MgCdSSe in Pmc21, P substituting for S, 1 in 8 | HSE06 | calculated max. energy gap near EF: 1.361 eV | calculated energy gap between occupied and unoccupied states: 1.102 eV | net spin magnetization integrated over the cell: 1 Bohr magnetons | largest atomic spin magnetic moment: 0.465 Bohr magnetons
Mn4Co5Ni in No. 123 | vdW-DF2 | density of states within about 0.4 eV of the Fermi energy: 1.152 states/eV per atom | spin polarization near the Fermi level: 5.07 % | largest atomic spin magnetic moment: 3.039 Bohr magnetons